compound & symmetry & method & result \\
\hline
Mg5Sc4Sr & #123 & r²SCAN & NN Sc–Mg separation 3.13 Å; NN Sr–Mg separation 3.59 Å \\
Ce3N6Pu2Ta & #12 & HSE06 & computed Eg 0.00 eV \\